Calculated properties

Calculations on thermal ALD of Ru on Ru(0001) from Ru(Me-amd)2(CO)2, then AlH3(N(CH3)3) (doses: 10 Pa for 2 s then 100 Pa for 10 s, with 5 s purges, Me-amd: N,N'-dimethylacetamidinate) with a mean-field microkinetic model on optB88-vdW//rev-vdW-DF2 (worse than guessing on published processes) (remark: this model missed its lab check; the precursor already loosens a ligand as it lands; the model has no sink for the precursor's carbon, so any that stays limits growth; the cycles deposit an excess of the co-reactant's metal, off the film's composition, with solid AlN favoured; the co-reactant alone keeps depositing its own metal) yield a net Ru GPC at 400 °C of 0.89 atoms/nm².